| crystal | symmetry | functional | formation energy [eV atom⁻¹] |
|---|---|---|---|
| ZrCuGe2 | P4/nmm | mBEEF | -0.5 |